Computed values

CaNdInBr6 in P-31c was studied in r2SCAN+rVV10, where its energy separation ΔE to the next valence band equals 0.37 eV.

SrMg14VO16 in Pmmm was studied in r2SCAN+U, where its mean atoms-in-molecules (AIM) basin volume for Sr equals 12.8 Å^3, its mean atoms-in-molecules (AIM) basin volume for Mg equals 4.7 Å^3, its mean atoms-in-molecules (AIM) basin volume for V equals 9.3 Å^3 and its mean atoms-in-molecules (AIM) basin volume for O equals 14.5 Å^3.